Computed values

1. dissociation of adsorbed H2 into 2 H adatoms on Rh(111) at an acetylacetonate coverage of 1.3 nm⁻², 1.57 nm² cell, acac: acetylacetonate: rev-vdW-DF2 (remark: this method missed its lab check on clean surfaces' barriers; it may split as it lands) ETS − EIS, with the adsorbed reactant as initial state 0.02 eV
2. Ir(C2H4)2* → Ir(C2H4)* + C2H4* on Ir(111): r2SCAN+rVV10//rev-vdW-DF2 (remark: the same calculation in rev-vdW-DF2 missed its lab check) ETS − EIS, with the adsorbed reactant as initial state 0.28 eV
3. AlHF(ads) → AlF(ads) + H(ads) on the Ru(0001) surface: rev-vdW-DF2 (remark: this method missed its lab check) ETS − EIS, with the adsorbed reactant as initial state 0.04 eV
4. the reaction SiCl3F* → SiCl2F* + Cl* on Si-terminated IrSi(011) (axes b < a < c): RPBE//rev-vdW-DF2 (remark: the reactant is unbound in this method, so this means little) ETS − EIS, with the adsorbed reactant as initial state 1.09 eV
5. reaction cyclo[CH2CH2CH2CH2CHCH]* → cyclo[CH2CH2CH2CHCHCH]* + H* on Al-terminated γ-TiAl(110): RPBE//rev-vdW-DF2 (remark: the reactant is unbound in this method, so this means little) ETS − EIS, with the adsorbed reactant as initial state 1.46 eV
6. surface decomposition of Al(CH3)Br2* to Al(CH3)Br* + Br* on the Al termination of Al3Ti(110): rev-vdW-DF2 (remark: this method missed its lab check) ETS − EIS, with the adsorbed reactant as initial state 0.13 eV, Ea,app (from the gas-phase reactant) -1.74 eV
7. the reaction AlCl* → Al* + Cl* on Co(0001): r2SCAN+rVV10//rev-vdW-DF2 (remark: the same calculation in rev-vdW-DF2 missed its lab check) ETS − EIS, with the adsorbed reactant as initial state 0.80 eV, Ea,app (from the gas-phase reactant) -2.27 eV
8. reaction Ru(acac)(CO)* → Ru(acac)* + CO* on Al-terminated RuAl(100), acac: acetylacetonate: optB88-vdW//rev-vdW-DF2 (remark: the same calculation in rev-vdW-DF2 missed its lab check; the saddle has no imaginary mode on a rigid slab; the barrier may be too low, as DFT didn't follow the whole path) ETS − EIS, with the adsorbed reactant as initial state 2.37 eV
9. the reaction PH* → H* + P* on Ni/Si-terminated NiSi(010) (axes b < a < c): rev-vdW-DF2 (remark: this method missed its lab check) ETS − EIS, with the adsorbed reactant as initial state 0.14 eV
10. the reaction CH3CH(CH3)NCCH2* → CH3C(CH3)NCCH2* + H* on Si-terminated CoSi2(111): r2SCAN+rVV10//rev-vdW-DF2 (remark: the same calculation in rev-vdW-DF2 missed its lab check) ETS − EIS, with the adsorbed reactant as initial state 1.28 eV, Ea,app (from the gas-phase reactant) -1.56 eV
11. reaction Mo((CH3)3CN)2(N(CH3)2)2* → Mo((CH3)3CN)2(CH3NCH2)(N(CH3)2)* + H* on Mo(110) precovered with 9.1 H per nm², simulation cell of 1.75 nm² in the surface plane: RPBE//rev-vdW-DF2 (remark: the reactant is unbound in this method, so this means little) ETS − EIS, with the adsorbed reactant as initial state 0.46 eV
12. the reaction SiHI2* → SiI2* + H* on Si-terminated hexagonal MoSi2(10-11): rev-vdW-DF2 (remark: this method missed its lab check; the surface itself rearranges; an adsorbate has partly split; the saddle has no imaginary mode on a rigid slab; the barrier may be too low, as DFT didn't follow the whole path) ETS − EIS, with the adsorbed reactant as initial state 0.14 eV
13. reaction Al(EtCp)(CH3)* → Al(EtCp)* + CH3* on Al/Ir-terminated IrAl(110): RPBE//rev-vdW-DF2 (remark: close to its periodic image, so may depend on the cell's size; a lower path, on which other bonds change too, may exist; a much lower path may exist) ETS − EIS, with the adsorbed reactant as initial state 2.21 eV
14. CH3NHCH(ads) → CH3NHC(ads) + H(ads) on the W(110) surface: optB88-vdW//rev-vdW-DF2 (remark: the same calculation in rev-vdW-DF2 missed its lab check) ETS − EIS, with the adsorbed reactant as initial state 0.30 eV
15. the reaction AlH(N(CH3)3)* → Al(N(CH3)3)* + H* on Al-terminated θ-CuAl2(001): rev-vdW-DF2 (remark: this method missed its lab check; the surface itself rearranges) ETS − EIS, with the adsorbed reactant as initial state 0.38 eV
16. surface decomposition of CH3C(CH2)(CH3)N* to CH3C(CH2)CH3* + N* on the Si termination of TaSi2(10-12): r2SCAN+rVV10//rev-vdW-DF2 (remark: the same calculation in rev-vdW-DF2 missed its lab check; the surface itself rearranges; the barrier may be far too high, as the path may not begin at the reactant's lowest pose) ETS − EIS, with the adsorbed reactant as initial state 0.92 eV
17. decomposition of SiFI2* into SiI2* and F* over Si/Ti-terminated TiSi2(131) in the C54 phase (lattice constants ordered a < b < c): optB88-vdW//rev-vdW-DF2 (remark: the same calculation in rev-vdW-DF2 missed its lab check; the barrier may be far too high, as the path may not begin at the reactant's lowest pose; further bonds break past the saddle) ETS − EIS, with the adsorbed reactant as initial state 0.48 eV
18. the reaction SiHI3* → SiHI2* + I* on Cu(111): RPBE//rev-vdW-DF2 (remark: it probably has a faster way to split; a reactant or product has no intact minimum; the reactant is unbound in this method, so this means little) ETS − EIS, with the adsorbed reactant as initial state 0.09 eV
19. the reaction SiI2* → SiI* + I* on Co/Si-terminated CoSi(100): optB88-vdW//rev-vdW-DF2 (remark: the same calculation in rev-vdW-DF2 missed its lab check) ETS − EIS, with the adsorbed reactant as initial state 0.14 eV, Ea,app (from the gas-phase reactant) -3.29 eV
20. reaction Ni(EtCp)2* → Ni(EtCp)* + (EtCp)* on Ni-terminated δ-Ni2Si(100) (axes b < a < c): optB88-vdW//rev-vdW-DF2 (remark: the same calculation in rev-vdW-DF2 missed its lab check; the path may rise further; only an estimate, as no saddle converged) ETS − EIS, with the adsorbed reactant as initial state 0.83 eV, Ea,app (from the gas-phase reactant) -1.27 eV
21. H–O bond cleavage in adsorbed OH, leaving H* and O*, on Mo5Si3(110) with Si termination: RPBE//rev-vdW-DF2 ETS − EIS, with the adsorbed reactant as initial state 1.09 eV
22. the reaction Ti(CH3)* → Ti* + CH3* on N/Ti-terminated TiN(100): r2SCAN+rVV10//rev-vdW-DF2 (remark: the same calculation in rev-vdW-DF2 missed its lab check) ETS − EIS, with the adsorbed reactant as initial state 1.23 eV
23. surface decomposition of CH2NH2* to CHNH2* + H* on the Si termination of Mo3Si(110): rev-vdW-DF2 (remark: this method missed its lab check) ETS − EIS, with the adsorbed reactant as initial state 0.91 eV
24. the reaction C2H6* → 2 CH3* on Si/Ti-terminated Ti5Si3(0001): optB88-vdW//rev-vdW-DF2 (remark: the same calculation in rev-vdW-DF2 missed its lab check; the program warned about an electronic state) ETS − EIS, with the adsorbed reactant as initial state 1.70 eV, Ea,app (from the gas-phase reactant) 1.31 eV